Computed values

Na2GeSeTe in P21/m by SevenNet-0 (machine-learned potential) (remark: without LO-TO splitting) → highest phonon wavenumber at q = 0 (without LO–TO splitting) 240 cm-1
SrCaAu2Zn in Imm2, uniaxially strained by +2% along [001] by AM05 (remark: without LO-TO splitting) → highest phonon wavenumber at q = 0 (without LO–TO splitting) 189 cm-1
TlSe-type In0.5Ga0.5Se in I4/mcm by MS2 → DOS within ~0.4 eV of EF 0.117 states/eV per atom
CsGaNH in P3m1 by PBEsol (remark: without LO-TO splitting) → highest phonon wavenumber at q = 0 (without LO–TO splitting) 1595 cm-1
InAl2Se3 in C2/m by LDA → calculated electronic band gap 1.2 eV
manganese disilicide in I4/mcm by r2SCAN → enthalpy of formation 0.0 eV/atom
indium monoantimonide in I41/amd by HSEsol (remark: doubtful: it relaxed to a cell whose proportions differ from the given one's by over 8%) → DOS within ~0.2 eV of EF 0.396 states/eV per atom, avg. Fermi velocity vF 13.36 10⁵ m/s
Mo2RhAl in Pmmm by PBEsol → crystallographic density Dx 9.197 g/cm³, average nearest-neighbor distance 2.526 angstrom, a-axis length 2.723 angstrom, b-axis lattice constant 4.186 angstrom, unit cell dimension c 5.096 angstrom, ⟨dNN⟩ (Al site, 12-fold coordination) 2.741 angstrom